{"formula": "thermal atomic layer deposition of rhodium on Rh(111) with Rh(acac)(CO)2 followed by O2 and then CH3OH", "case": "doses: 10 Pa for 2 s then 100 Pa for 10 s then 100 Pa for 10 s, with 5 s purges, acac: acetylacetonate", "xc": "a mean-field microkinetic model on RPBE//rev-vdW-DF2 (worse than guessing on published processes)", "remark": "this model missed its lab check; depends on steps whose barriers are unknown; the model has no sink for the precursor's carbon, so any that stays limits growth; no growth of Rh, with solid C favoured; that may be false, as this functional puts deposition too far uphill", "net Rh atom uptake per ALD cycle at 100 °C [atoms/nm²]": 0.00}